Calculated properties

[r²SCAN+rVV10] monoclinic YAgK₂Cl₆ (space group P2₁/c, No. 14): formation energy = -2.2 eV per atom
[r²SCAN] tetragonal BiPd₅Sb (space group P4/mmm, No. 123): average atomic basin volume of palladium from Bader analysis = 17.8 Å³, average atomic basin volume of bismuth from Bader analysis = 19.7 Å³, average atomic basin volume of antimony from Bader analysis = 17.9 Å³
[r²SCAN] hexagonal Ga₃Au₂RhMg₃ (space group P-62m, No. 189): ω_p = 5.07 eV, rms Fermi velocity ⟨v_F²⟩^(1/2) = 7.38 ×10⁵ m/s, resistivity–mean free path product (ρλ) = 16.5 ×10⁻¹⁶ Ω m², ω_p,min = 4.33 eV, largest principal value of ω_p = 5.40 eV, ρ_0λ along the best axis = 16.1 ×10⁻¹⁶ Ω m²
[r²SCAN+rVV10] K4YNp3S8 (space group R-3m): electron DOS effective mass = 0.71 m_0, effective density of states for electrons at T = 300 K = 1.5e+19 cm^-3, energy of the next same-spin conduction band above the lowest conduction band = 0.00 eV, separation between the spin-up and spin-down conduction band minima = 0.38 eV, effective hole mass = 1.4 m_0, valence band DOS mass = 2.0 m_0
[r²SCAN+U] monoclinic ZnVO₅P (space group C2/c, No. 15): effective mass of holes in the c direction = 1.2 m_0
[r²SCAN] CuInZrS3 (space group P21/m): magnitude of e²qQ/h at the In site = 44.5 MHz, max. NQR freq. (In) = 7.17 MHz, Zr-site V_zz = -2.57 ×10²¹ V/m², EFG asymmetry parameter η at the Zr site = 0.68, magnitude of e²qQ/h at the Zr site = 11.0 MHz, max. NQR freq. (Zr) = 3.06 MHz
[r²SCAN] monoclinic Sr₄GeN₄ (space group C2/c, No. 15): hole effective mass at 4° from the normal to the bc plane = 0.98 m_0, effective hole mass along a direction tilted 4° from the c axis = 3.3 m_0, effective hole mass parallel to b = 37 m_0
[r²SCAN] orthorhombic UNiS₃ (space group Pnma, No. 62): on-site magnetic moment m_U = 1.92 μ_B
[r²SCAN+SOC] orthorhombic InNaRb₂As₂ (space group Ibam, No. 72): spin-orbit-induced spin splitting in the valence band = 0.00 meV, valence-band spin-splitting constant = 0.00 eV Å, conduction-band spin splitting = 0.00 meV, spin-splitting parameter α of the conduction band = 0.00 eV Å
[r²SCAN] orthorhombic PdGdSi (space group Pmmn, No. 59): average atomic basin volume of gadolinium from Bader analysis = 16.9 Å³, average atomic basin volume of palladium from Bader analysis = 21.5 Å³, average atomic basin volume of silicon from Bader analysis = 18.9 Å³
[r²SCAN] tetragonal InCuHfMg (space group P4mm, No. 99): unscreened free-carrier plasma energy ħω_p = 4.48 eV, lowest unscreened intraband plasma energy over electric-field directions = 3.92 eV, lowest-energy plasmon = 13.34 eV, opaque-surface solar absorptance α_sol = 41 %, luminous transmittance of a 10 nm thick film = 20 %, width of the hyperbolic region = 0.00 eV
[r²SCAN] Au7Zn2Ga (space group C2/c): minimum gold–gallium bond distance d_min = 2.61 angstrom, minimum gold–zinc bond distance d_min = 2.64 angstrom
[r²SCAN] orthorhombic AlTiPt₂ (space group Pmmn, No. 59): density of electronic states at ε_F = 0.58 per eV per atom
[r²SCAN+rVV10 shifted to the HSE06 gap] monoclinic YHoK₂Te₄ (space group P2/m, No. 10) (remark: 4f levels left out): computed absorption onset energy minus bandgap = 0.98 eV, photon energy hν at the 10 per micron onset of direct absorption = 2.97 eV, 589 nm absorption coefficient due to k-conserving transitions = 0.00 per μm, theoretical maximum power conversion efficiency of a 0.5 μm thick solar cell from direct absorption = 3.5 %
[r²SCAN] rhombohedral RhNi₃Y₂ (space group R-3m, No. 166): Y-4d N(E_F) per eV per Y atom = 0.48, Ni-3d N(E_F) per eV per Ni atom = 1.04, Rh-4d N(E_F) per eV per Rh atom = 0.84
[r²SCAN] tetragonal AlPtPdNi (space group I-4m2, No. 119): (ρλ)_max (worst transport axis) = 15.0 ×10⁻¹⁶ Ω m², transport spin polarization = 63 %